{"formula": "Na3LiCu2As2 (sodium lithium copper arsenide)", "sg": "Pm", "xc": "DFT-HSE06", "remark": "doubtful: it includes the strain energy of another functional's geometry", "ΔE_mix vs. Cmcm Na2CuAs and Cmcm Li2CuAs [meV per atom]": 22.41}